First-principles data

- (001)-oriented orthorhombic nickel tin antimonide Ni3Sn2Sb surface (space group Immm, No. 71): the study of adsorption in HSE06+D4 (starting from r2SCAN's structures) adsorption energy of sulfur from HSE06 with the D4 dispersion correction -1.34 eV
- (10-1)-oriented monoclinic ordered Sr0.5Ca1.5Ge0.5Si0.5 surface (space group P2_1/m, No. 11): the study of adsorption in HSE06+D4 (starting from r2SCAN's structures) adsorption energy of sulfur from HSE06 with the D4 dispersion correction -2.72 eV
- monoclinic yttrium sesquiselenide (Y2Se3) (space group C2/m, No. 12), (131) surface: the study of adsorption in HSE06+D4 (starting from r2SCAN's structures) adsorption energy of sulfur from HSE06 with the D4 dispersion correction -0.38 eV
- Ge2Si (space group Imma), (001) surface: the study of adsorption in HSE06+D4 (starting from r2SCAN's structures) adsorption energy of sulfur from HSE06 with the D4 dispersion correction -0.83 eV
- Cu3As (space group Pm-3m), (111) surface: the study of adsorption in HSE06+D4 (starting from r2SCAN's structures) adsorption energy of sulfur from HSE06 with the D4 dispersion correction -0.69 eV
- Ba12Mg2ZrAs8Te4 (space group P2), (100) surface: the study of adsorption in HSE06+D4 (starting from r2SCAN+rVV10's structures) adsorption energy of sulfur from HSE06 with the D4 dispersion correction -1.45 eV